Calculated properties

Formula	Symmetry	Theory	Result
Rb3 Sb3 Se8 U1	#166	r²SCAN+rVV10	EFG tensor eigenvalue Vzz for Rb -4.93 ×10²¹ V/m²; Rb quadrupolar asymmetry parameter ηQ 0.46; magnitude of the Rb quadrupole coupling constant 15.9 MHz; frequency of the uppermost Rb NQR line 8.24 MHz; EFG tensor eigenvalue Vzz for Sb 3.72 ×10²¹ V/m²; Sb quadrupolar asymmetry parameter ηQ 0.83
P2 Pt3 S8	#164	r²SCAN shifted to the HSE06 gap + spin-orbit coupling	calculated absorption edge offset above Eg 0.36 eV; photon energy hν at the 10 per micron onset of direct absorption 3.30 eV; direct contribution to the absorption coefficient at 589 nm 0.00 per μm; theoretical maximum power conversion efficiency of a 0.5 μm thick solar cell from direct absorption 6.4 %